Within r2SCAN+rVV10, Si₀.₅Ge₀.₅(100)-2×1 with one H per dimer atom, post-replacement of 1.6 H/nm² with F (1.23 nm² supercell) (remark: from a provisional projection; one random arrangement of the alloy) is found to have a mean ICOHP prior to modification of the retained back-bonds to Ge and Si neighbours, for surface Si later bound to 1 newly introduced F of -5.32 eV and a mean ICOHP of the unbroken Si–Ge and Si–Si backbonds after surface modification (surface Si bound to 1 of the added F atoms) of -5.46 eV.
Co on the Zr site in monoclinic zirconium oxide (P2₁/c, no. 14) (M_tot = 5 μ_B at q = +2, M_tot = 4 μ_B at q = +1) was studied in r2SCAN meta-GGA (remark: the same atoms are lower as another defect; the spin is unsure; one charge would lose its carrier to a band; the host also self-traps holes; from an extrapolated curve; such barriers missed their lab check, and real ones can be far lower), where its Eb,p (classical, CC diagram, q = +1 before capture) equals 0.27 eV and its Marcus activation energy for hole capture by the defect in charge state +1 equals 0.27 eV.